First-principles data

## monoclinic As₂Se₃ (space group P2₁/c), point defect Rh_As, 4e position, CN = 3 (Se), average neighbour distance 2.42 Å
r2SCAN+rVV10 results
remark: the spin is unsure
m_loc(Rh), q = -3, PAW-sphere projection: 0.32 μB